Simulation summary

| formula | symmetry | system | theory | energy relative to the unstrained cell [meV/atom] | mean in-plane stress, positive in tension [GPa] |
|---|---|---|---|---|---|
| Zn2SSe | P-4m2 | ε_biax = +2% in the (001) plane, all other strains zero | LDA | 7.254 | 3.181 |